Calculated properties

Si: silicon with 1 P and 2 Sb added, and 4 Si removed, in charge state +2, structure 297db5 was studied in PBEsol, where its relative energy (starting structure = 0) equals 0.01 eV.
HfO2: the (−111) surface of monoclinic HfO2 with 3 F, 1 O and 2 H added, structure 5f5240 was studied in PBEsol, where its relative energy (starting structure = 0) equals -4.15 eV.
Within PBEsol, GaN: GaN with 4 H added, structure 56cb5c is found to have a relative energy (starting structure = 0) of -3.20 eV.
SiC: 4H-SiC with 3 C added and 1 Si removed, structure 8be9a0 was studied in r2SCAN meta-GGA, where its relative energy (starting structure = 0) equals -5.13 eV.
Within PBEsol, MoS2: monolayer MoS2 with 4 O added, structure 552b88 is found to have a relative energy (starting structure = 0) of 0.87 eV.
Within PBEsol, C: diamond with 1 C and 3 H added, in charge state +1, structure c84d30 is found to have a relative energy (starting structure = 0) of -0.54 eV.
Within PBEsol, Cu: the Cu(111) surface with 1 Cl, 2 O and 1 H added, structure 820a7a is found to have a relative energy (starting structure = 0) of -0.78 eV.
Within PBEsol, WS2: monolayer WS2 with 4 O added and 1 S removed, structure e621c4 is found to have a relative energy (starting structure = 0) of -0.82 eV.
Within r2SCAN meta-GGA, SiO2: α-quartz with 1 B added, and 1 O and 1 Si removed, in charge state −1, structure 33d2df is found to have a relative energy (starting structure = 0) of -0.91 eV.
Ru: the Ru(0001) surface with 3 N and 3 H added, and 1 Ru removed, structure 61a1d3 was studied in PBEsol, where its relative energy (starting structure = 0) equals 0.15 eV.
Within PBEsol, Al2O3: α-Al2O3 with 1 C, 1 N and 1 O added, and 2 Al removed, in charge state −1, structure b2dd98 is found to have a relative energy (starting structure = 0) of -0.94 eV.
Within r2SCAN meta-GGA, Ge: germanium with 3 O added, structure 7653d3 is found to have a relative energy (starting structure = 0) of -0.25 eV.
GaAs: GaAs with 1 Te added and 3 As removed, in charge state −1, structure c00262 was studied in PBEsol, where its relative energy (starting structure = 0) equals -0.08 eV.